With HSE06 at r2SCAN's lattice, we obtain for substitutional Mg on the Hf site paired with substitutional C on the O site in monoclinic hafnium oxide (defect charge +1, O site with CN = 3, C1 point symmetry) a mean distance from C to 2 O neighbours (for the defect's C) of 1.414 Å.
Calculations on substitutional Ti on the Zr site paired with substitutional C on the O site in m-zirconia (defect charge +2, O site with CN = 3, C1 point symmetry) with RPBE at r2SCAN's lattice yield a mean distance from C to 2 O neighbours (for the defect's C) of 1.483 Å.